Simulation summary

Formula, Space group, Method, Formation energy per atom [eV/atom]
ThSO8Se, I-4m2, r²SCAN, -1.92
KAt (potassium astatide), Pm-3m, r²SCAN, -1.46